With r²SCAN, we obtain for a Ga atom (neighbours O at 1.82, 1.84 and 1.89 Å; H at 1.58 Å; nearest metal Ga at 2.98 Å; 1.58 Å from the defect) at an O vacancy holding two H (charge +2; as one H on metal and a hydroxyl; the missing O was bonded to 2 In and 1 Ga; nearest metals Ga at 1.8 Å, In at 2.3 Å, In at 2.9 Å, In at 3.7 Å and Ga at 3.7 Å) in a-InGaO (In:Ga = 1:1) (remark: such values missed their lab check; a learned potential made the glass) a quadrupole coupling C_Q of ⁷¹Ga of -17.9 MHz and a field-gradient asymmetry η of 0.78. With HSE06 on r2SCAN geometries, we obtain for a Zn atom (bonded to 4 O; to 5 O without the defect; 2.37 Å from the defect) at an O vacancy with one H 3.8 Å away (charge -1; as H on metal; the missing O was bonded to 1 In, 1 Ga and 2 Zn; the metals nearest to the vacant site are Zn at 1.6 Å, In at 1.6 Å, Zn at 2.1 Å, Zn at 2.4 Å and Ga at 2.9 Å) in a-InGaZnO (In:Ga:Zn = 1:1:4) (remark: such values missed their lab check; a learned potential made the glass; it may ionize in a larger cell; metals trap two of the electrons, and in HSE06 such forms are almost never as stable as charge +1) a quadrupole coupling C_Q of ⁶⁷Zn of 20.8 MHz. Calculations on decohesion between adjacent (310) planes in cubic Si in Fd-3m with r²SCAN (remark: this method missed its lab check; leaves out plastic flow and lattice trapping) yield a Griffith mode-I fracture toughness (lowest over the crack front's directions) of 0.74 MPa m^0.5 and a Griffith mode-I fracture toughness (highest over the crack front's directions) of 0.76 MPa m^0.5. With HSE06, we obtain for a N–Be defect pair (NC–BeC) in diamond (C) (charge +1, spin 1, about C3v symmetry, nucleus: C with 4 C at 1.53 to 1.55 Å, 2.42 Å from the atom with the most spin, mean of 3 alike) a principal ¹³C hyperfine value (smallest in size) of 3.65 MHz, a principal ¹³C hyperfine value (middle in size) of 3.72 MHz, a principal ¹³C hyperfine value (largest in size) of 10.3 MHz and a core-polarization part of the isotropic ¹³C hyperfine coupling of -2.36 MHz. Calculations on a Ge dangling bond (backed by two Ge and one O) near the interface of Al2O3 on Ge(001) (0.9 Å into the Ge from interface 1, the upper (001) face of Ge against Al2O3, total charge 0, reaction: Ge• + HF → Ge-F + H) with r²SCAN (remark: one path at one site in one model; the released atom ends up bonded, not free; the products have a lower arrangement; only H's modes are counted; not checked against measurements) yield a zero-point correction to the forward barrier (with hydrogen) of -0.164 eV, a zero-point correction to the forward barrier (with deuterium) of -0.116 eV, a zero-point correction to the reverse barrier (with hydrogen) of -0.102 eV, a zero-point correction to the reverse barrier (with deuterium) of -0.072 eV, a zero-point correction to the reaction energy (with hydrogen) of -0.062 eV and a zero-point correction to the reaction energy (with deuterium) of -0.044 eV. With r2SCAN+rVV10, we obtain for the band of the torsion of OH bonded to Zr (one mode per cell) at the reacting site after the step Zr-O-H* + Hf(NMe2)4 → Zr-O-Hf(NMe2)3* + HNMe2 (earlier: ZrCl4 binds at O-H and loses Cl as HCl, then H2O replaces the grafted group's Cl with OH, releasing HCl (three times)) on (101) surface of α-cristobalite SiO₂ with 4.9 Q³ silanols/nm² (1.6 nm² cell) (remark: the product may have lower forms; less sure, as it couples to atoms that were held) a share of the named motion in the band of 46 %. With r2SCAN+rVV10, we obtain for a short-circuited Al(111)/wurtzite AlN(0001)/Al(111) capacitor (8 cation planes thick, fcc Al strained to fit the film, abrupt single-domain model, polarized from bottom to top, with one N vacancy in the outermost layer at the bottom interface, one per 58 Å², neutral cell, planes counted from the interface that the polarization points away from) (remark: not checked against measurements; an electrode reconstructed) a defect-induced band shift relative to the Fermi level in cation plane 7 of -0.04 eV and a defect-induced band shift relative to the Fermi level in cation plane 8 of -0.02 eV. Calculations on a free-standing 0.48 nm diameter [10-10] nanowire of Cu2Al3 in P-3m1 (9 atoms per repeat, as Al5Cu4, 300 K, current along the wire) with r²SCAN (remark: not checked against measurements; partly reconstructed from the ideal cut) yield a ballistic conductance of 2.00 G₀, a ballistic conductance per cross-sectional area of 0.842 ×10¹⁵ S/m², a ratio to the bulk's ballistic conductance per area of 1.51 and a ratio to the bulk's conductivity (at the same constant relaxation time) of 1.16.